amorphous In-Ga-Zn oxide (In:Ga:Zn = 3:1:2), O atom (bonded to 1 In and 2 Ga; 2.67 Å from the defect) at an O vacancy (charge +2; the missing O was bonded to 2 In and 1 Ga; nearest metals In at 2.3 Å, In at 2.4 Å, Ga at 2.6 Å, Zn at 3.4 Å and Ga at 3.5 Å) | DFT-r2SCAN (remark: not checked against measurements; a learned potential made the glass; without the cell's charged background, about 0.2 eV higher per unit of positive charge; with the core hole its sign may differ) | initial-state O 1s core-level binding energy shift relative to the O average in the defect-free film 0.50 eV | initial-state O 1s core-level binding energy shift relative to the same atom in the defect-free structure 0.06 eV
Mo2N in I4_1/amd, tetragonal, Au replacing N | DFT-r2SCAN | net Bader charge of gold -1.11 e | local magnetic moment on Au 0.0 μ_B | relaxation volume 20.7 Å^3 | minimum Au-Mo distance 2.39 Å | minimum Au-N distance 2.86 Å